Computed values

- H₂O adsorption complex on clean Au(111), coverage 0.86 per nm², intact: r2SCAN+rVV10 (remark: the real surface's reconstruction is left out) surface deformation energy 0.00 eV, E_def(adsorbate) 0.00 eV, interaction term of the adsorption energy, with adsorbate and surface in their deformed geometries -0.33 eV, nonlocal vdW term of the adsorption energy -0.13 eV, adsorption ΔZPE 0.05 eV, highest harmonic ν̃ of the adsorbate 3832 cm^-1
- reaction SiI2* → SiI* + I* on Si-terminated ZrSi2(021) (axes c < a < b): RPBE//rev-vdW-DF2 E_TS − E_IS, with the adsorbed reactant as initial state 0.15 eV, transition-state energy referenced to the vapour-phase reactant -1.45 eV